Simulation summary

| Crystal | Space group | System | Functional | Remark | Result |
|---|---|---|---|---|---|
| AlAs2B(110) surface | #12 | 10.5 Å film | DFT (LDA) | - | work function φ 4.97 eV |
| B20 GeRu | - | - | AM05 | - | computed HOMO-LUMO gap 0.122 eV |
| InAlPSb | P3m1 | - | DFT-PBE | - | lattice constant a 4.254 Å; unit cell dimension c 7.136 Å; crystal density 4.374 g/cm³; average nearest-neighbor distance 2.585 Å; minimum interatomic distance 2.534 Å |
| ordered GaSe0.5S0.5 | - | neutral antisite sulfur on the selenium sublattice (SSe) in a sheet, 32-atom cell | DFT-HSE06 | - | electron affinity χ 3.32 eV |
| Ga2NbO12Pb4V | #139 | - | optB86b-vdW | doubtful: the gap is so narrow that the bands may be inverted | hole eff. mass (directional harmonic avg.) 0.435 m_0 |
| RuS2(001) surface | #58 | 9.0 Å film | DFT-PBE | - | surface energy σ 1.40 J/m^2 |
| PtNi7 | C2/m | - | DFT-PBE | - | density of states within about 0.4 eV of the Fermi energy 1.507 states/eV per atom; spin polarization near the Fermi level -66.28 %; maximum site-projected spin moment 0.710 μ_B |
| MgN2Sn | #160 | oxygen on the nitrogen site (ON) (next to 3 Mg and 1 Sn), 1 in 14 | DFT-PBEsol | - | substitution energy -3.46 eV |
| Cu2As | P4/nmm | (100) surface, 9.4 Å film | DFT-PBEsol | - | surface energy σ 0.98 J/m^2 |
| BGaP2(11-20) surface | #156 | 7.0 Å film | DFT-PBEsol | - | surface energy σ 0.62 J/m^2 |
| Mg5ZnO6 | C2/m | - | DFT-PBE | - | atomic volume 9.7 Å3/atom |
| O2Ti | - | slab cut parallel to the (001) plane, about 9 Å thick, with S for the outermost O | DFT-PBE | - | electron affinity χ 5.16 eV |